Calculated properties

crystal  space group  method  result
NiCoCrNbO6  R-3  r²SCAN+rVV10  shear modulus G 74 GPa; elastic modulus (E) 198 GPa
Ti2CN  R-3m, No. 166  DFT (PBEsol)  ρph(300 K) along the most conductive axis 11.69 μΩ cm; maximum-to-minimum directional resistivity ratio 1.02; phonon-limited electrical resistivity at 77 K from the Ziman formula 0.48 μΩ cm; temperature coefficient of the phonon-limited resistivity at 300 K 0.509 % per K; Drude relaxation time at 300 K 10.5 fs; PBEsol plasma energy 6.28 eV
DySF  P4/nmm, No. 129  DFT (r2SCAN)  average volume per atom 16.1 Å³ per atom
LiInHfZrS6  C2, No. 5  r²SCAN+rVV10  bulk modulus B 41 GPa